DFT results

Q: What does r²SCAN give for In2O3 (Ia-3) doped with germanium to 9.5×10²⁰ cm⁻³ (3.12% of the indium sites) (neutral dopant in a periodic supercell, site coordinated by 6 O, undoped r2SCAN lattice parameters, site symmetry -3, without SOC) (remark: the same calculation in HSE06 missed its lab check; another form is close in energy, and other methods may prefer it)?
A: The EF − EV is 2.754 eV, the energy upshift ΔE of the fundamental absorption edge is 1.120 eV, the conduction-electron optical mass m_opt is 0.391 m_e and the unscreened Drude plasma energy is 1.83 eV.

Task: estimate the TASK on r²SCAN geometries result for InGaZnO4:Ti (R3m, 25% substitution on the Ga site, [Ti] = 3.1×10²¹ cm⁻³) (Ga/Zn layer-ordered crystal, periodic neutral dopants, pristine r2SCAN cell, no SOC) (remark: the same calculation in HSE06 missed its lab check; the band is ill-defined, so it's taken as rigid; dopant states pin the Fermi level, so the carrier count is an estimate).
Answer: EF − EV 4.098 eV and energy upshift ΔE of the fundamental absorption edge 1.431 eV

Task: estimate the r²SCAN result for In2O3 (Ia-3) doped with antimony to 9.5×10²⁰ cm⁻³ (3.12% of the indium sites) (neutral dopant in a periodic supercell, site coordinated by 6 O, undoped r2SCAN lattice parameters, site symmetry -3, without SOC) (remark: the same calculation in HSE06 missed its lab check; another form is close in energy, and other methods may prefer it; the Fermi level is uncertain).
Answer: EF − EV 3.174 eV and energy upshift ΔE of the fundamental absorption edge 1.551 eV

Task: estimate the r²SCAN result for crystalline silicon (Fd-3m) with 2.3×10²⁰ cm⁻³ of bismuth impurities occupying 0.463% of the lattice sites (periodic dopants in charge state q = 0, undoped lattice parameters from r2SCAN, w/o SOC) (remark: the same calculation in HSE06 missed its lab check).
Answer: EF − EV 0.880 eV, conduction-electron optical mass m_opt 0.325 m_e and unscreened Drude plasma energy 0.987 eV

Q: What does r²SCAN give for SnO2 (P42/mnm) with F on 3.12% of the O sites (1.7×10²¹ cm⁻³) (periodic array of neutral dopants, at the undoped r2SCAN lattice, no spin-orbit coupling) (remark: the same calculation in HSE06 missed its lab check)?
A: The EF − EV is 3.271 eV, the energy upshift ΔE of the fundamental absorption edge is 1.721 eV, the conduction-electron optical mass m_opt is 0.458 m_e and the unscreened Drude plasma energy is 2.28 eV.

Q: What does HSE06 on r²SCAN geometries give for H-doped In2O3 (Ia-3, 4.17% of O sites substituted, 1.9×10²¹ cm⁻³) (periodic dopants in charge state q = 0, undoped lattice parameters from r2SCAN, w/o SOC) (remark: this method missed its lab check; the Fermi level is uncertain)?
A: The EF − EV is 4.190 eV and the energy upshift ΔE of the fundamental absorption edge is 1.629 eV.

Task: estimate the r²SCAN result for the P-4m2 phase of Si3Ge with arsenic substituted for 1.56% of its germanium atoms (1.9×10²⁰ dopants per cm³) (ordered alloy phase, periodic dopants in the neutral charge state, undoped r2SCAN lattice vectors, spin-orbit effects omitted) (remark: the same calculation in HSE06 missed its lab check; the sampled k-points may miss some valleys).
Answer: EF − EV 0.752 eV, conduction-electron optical mass m_opt 0.455 m_e and unscreened Drude plasma energy 0.755 eV

Task: estimate the HSE06 on r²SCAN geometries result for GaN (P63mc) with Ge on 6.25% of the Ga sites (2.7×10²¹ cm⁻³) (periodic array of neutral dopants, at the undoped r2SCAN lattice, no spin-orbit coupling) (remark: this method missed its lab check; the Fermi level is uncertain).
Answer: EF − EV 4.774 eV and energy upshift ΔE of the fundamental absorption edge 1.913 eV

Q: What does LAK on r²SCAN geometries give for InP (F-43m) with S on 3.7% of the P sites (7.3×10²⁰ cm⁻³) (periodic array of neutral dopants, at the undoped r2SCAN+rVV10 lattice, no spin-orbit coupling) (remark: the same calculation in HSE06 missed its lab check; the Fermi level is uncertain; the sampled k-points may miss some valleys)?
A: The EF − EV is 2.431 eV and the energy upshift ΔE of the fundamental absorption edge is 0.916 eV.

Task: estimate the LAK on r²SCAN geometries result for Ge (Fd-3m) with Sb on 3.12% of the Ge sites (1.4×10²¹ cm⁻³) (periodic array of neutral dopants, at the undoped r2SCAN lattice, no spin-orbit coupling, conduction band edge taken at L) (remark: the same calculation in HSE06 missed its lab check; the sampled k-points may miss some valleys).
Answer: EF − EV 1.217 eV, energy upshift ΔE of the fundamental absorption edge 0.462 eV, conduction-electron optical mass m_opt 0.215 m_e and unscreened Drude plasma energy 2.96 eV

Task: estimate the TASK on r²SCAN geometries result for 3C-SiC (F-43m) at a substitutional N doping level of 7.6×10²⁰/cm³ (1.56% of C sites) (periodic dopants in charge state q = 0, undoped lattice parameters from r2SCAN, w/o SOC) (remark: the same calculation in HSE06 missed its lab check).
Answer: EF − EV 2.407 eV, conduction-electron optical mass m_opt 0.321 m_e and unscreened Drude plasma energy 1.80 eV

Q: What does TASK on r²SCAN geometries give for ZnO:Ge (P6_3mc, N_Ge = 5.9×10²⁰ cm⁻³, substitutional on 1.39% of the Zn sublattice) (periodic dopants in charge state q = 0, undoped lattice parameters from r2SCAN, w/o SOC) (remark: the same calculation in HSE06 missed its lab check)?
A: The EF − EV is 3.085 eV, the energy upshift ΔE of the fundamental absorption edge is 1.161 eV, the conduction-electron optical mass m_opt is 0.461 m_e and the unscreened Drude plasma energy is 1.87 eV.